Calculated properties

formula; space group; functional; result
Hf5Sn3H8; P-3m1; r2SCAN meta-GGA; calculated band gap Eg 0.00 eV
(001)-oriented CsRh2B2 surface; #139; r2SCAN+rVV10; E_surf 0.43 J/m^2